Simulation summary

BaSrCa2O4 [Cmmm]
functional: SCAN+rVV10
remark: doubtful: the cell and its end members may not have kept one structure
mixing enthalpy with respect to Cmmm BaSr3O4 and Cmmm BaCa3O4: 50.44 meV per atom